Computed values

Task: estimate the HSE06 ΔSCF on r2SCAN+rVV10 geometries result for a Si atom (in C4H12NSi; bonded to 2 H and N, and to O of the surface) of the adsorbed product of the step O-H* + SiH2(NEt2)2 → O-SiH2(NEt2)* + HNEt2 on surface-hydroxylated bixbyite-structured In2O3(111) bearing 3.4 bridge-bonded OH per nm² (coverage 0.56 per nm²) (remark: its lab check passed, but had no case like this; the product may have lower forms).
Answer: Si 2p3/2 core-level binding energy (CLBE, from the surface's pre-adsorption vacuum level, aligned to one measured peak) 105.27 eV

Q: What does hybrid DFT (HSE06) give for a defect pair of Sn incorporated on the Si sublattice and S incorporated on the O sublattice in alpha-quartz SiO2 (charge +3, spin 1/2, about C1 symmetry, nucleus: O with 2 Si at 1.62 Å, 2.86 Å from the atom with the most spin)?
A: The PAW-sphere p spin population of the atom is 0.014 electrons.

Task: estimate the r2SCAN+rVV10 result for one He atom in a-SnO2 (at one cell's bottleneck, in a ring of 4 Sn and 4 O atoms, centred 1.54 Å from the nearest atom of the undisturbed glass, closest contact He to O 1.95 Å) (remark: a learned potential made the glass; bonds of the glass change).
Answer: jump length across the barrier 3.4 angstrom, maximum displacement of any glass atom between the initial and final states of the hop 0.5 angstrom, energy barrier for that single jump from its higher-energy side at coarser settings 0.53 eV and energy barrier for that single jump from its lower-energy side at coarser settings 1.17 eV

Task: estimate the LAK on r2SCAN geometries result for a Ga atom (bonded to 5 O at 1.87 to 2.01 Å) in amorphous indium gallium zinc oxide with an atomic ratio of In:Ga:Zn = 2:3:1 (defect-free, quenched sample 3) (remark: such values missed their lab check; a learned potential made the glass).
Answer: C_Q(⁷¹Ga) -7.6 MHz

Task: estimate the binary-encounter-Bethe (BEB) theory on G0W0 levels//ωB97X-D3(BJ) result for gaseous ZnMe(NEtMe) (name: (ethylmethylamido)(methyl)zinc) (remark: this method missed its lab check).
Answer: peak electron-impact total ionization cross section (TICS) 17.6 Å²

Task: estimate the transition-state theory on HSE06-D3(BJ)//r2SCAN+rVV10 with a CCSD(T) cluster correction result for the reaction Si-H* + BEt3 → Si-BEt2* + C2H6 (ligand exchange on a hydrogen-ended surface) on Si(100)-(2×1), with one H on each dimer atom (1.18 nm² cell) (remark: not checked against measurements).
Answer: log10 of the rate constant (s⁻¹) for reaction from the adsorbed state at 100 °C -2.6, log10 of the rate constant (s⁻¹) for reaction from the adsorbed state at 200 °C 0.6, log10 of the rate constant (s⁻¹) for reaction from the adsorbed state at 300 °C 2.6 and log10 of the rate constant (s⁻¹) for reaction from the adsorbed state at 400 °C 4.1

Task: estimate the DFT (r2SCAN) result for W substituting for Co at the coincidence interface of Si-terminated CoSi2(111) with N-terminated WC-type TaN(0001) (most stable site, one solute atom per 0.86 nm², matched at 7:12 surface cells, rotated by 10.9°, TaN strained by -2.2% and -2.2%) (remark: an idealized interface, with no sites tried inside the TaN; a lower structure may exist; the clean interface may be only metastable).
Answer: shortest W-N distance from the solute 2.04 angstrom, shortest W-Si distance from the solute 2.46 angstrom, Q_Bader(W solute) 0.96 e, Hirshfeld spin moment of the W solute 0.00 μ_B and site volume of the W solute from Voronoi tessellation 11.5 Å³

Q: What does r2SCAN on HSE06 geometries give for Ti incorporated on the Ga sublattice in GaAs (charge 0, spin 1/2, about D2d symmetry, nucleus: Ti with 4 As at 2.51 to 2.52 Å, part of the defect and with the most spin) (remark: transition-metal guests' couplings missed their lab check; much of the isotropic part may be the PAW potential's error; the orbital term is left out, and may be large; in a test radical the isotropic part was over 25% off the all-electron value)?
A: The isotropic hyperfine parameter a for ⁴⁷Ti is -1.13 MHz.

Task: estimate the DFT (PBEsol) result for Er incorporated on the Si sublattice in 4H-SiC (4H polytype, quasi-cubic (k) Si site, charge +1, 2 unpaired electrons) (remark: rough, as its electronic state depends on the k-points).
Answer: interatomic separation r(Er-C) for the 3 C atoms closest to Er 2.20 angstrom and Er–C distance (4th nearest C atom) 2.24 angstrom

Q: What does DD-r2SCAN give for Au incorporated on the Ti sublattice in rutile (TiO2) (net spin 1 μB at charge 0 and 0 μB at charge -1, in a metastable form at charge 0 and -1) (remark: one charge is never the lowest (negative U); depends on the cell's size; a lower state was found; such barriers missed their lab check, and real ones can be far lower)?
A: The classical barrier for electron capture at charge state 0 (configuration-coordinate diagram) is 0.32 eV and the Marcus activation energy for electron capture by the defect in charge state 0 is 0.24 eV.

Q: What does hybrid DFT (HSE06) give for Mn on Ga's site next to interstitial F in wurtzite GaN in P63mc (charge -1, spin 2, about Cs symmetry, nucleus: N with 1 Mn at 1.95 Å and 3 Ga at 1.95 to 1.96 Å, 1.95 Å from the atom with the most spin)?
A: The ¹⁴N principal hyperfine coupling constant (smallest in magnitude) is -2.54 MHz, the nitrogen-14 hyperfine interaction tensor eigenvalue with the middle absolute value is -2.70 MHz, the largest-magnitude principal value of the ¹⁴N hyperfine tensor is -4.82 MHz and the core spin-polarisation contribution to the ¹⁴N Fermi contact term is 0.41 MHz.

Task: estimate the DFT (r2SCAN) result for GeTe in #160 (polar rhombohedral structure, in compression along [0001], other stresses relaxed).
Answer: stored elastic energy at 0.8% strain in compression 0.1 meV atom⁻¹, stored elastic energy at 2% strain in compression 0.8 meV atom⁻¹, stored elastic energy at 4% strain in compression 4.0 meV atom⁻¹ and stored elastic energy at 6% strain in compression 9.9 meV atom⁻¹